First-principles data

With r²SCAN, we obtain for AsGdNi (P63/mmc) a maximum local magnetic moment of 7.10 μ_B, a saturation magnetization of 1.51 T, a magnitude of the spin polarization at the Fermi level of 37 % and an E(lowest non-FM order) − E(FM) of 25 meV per magnetic atom.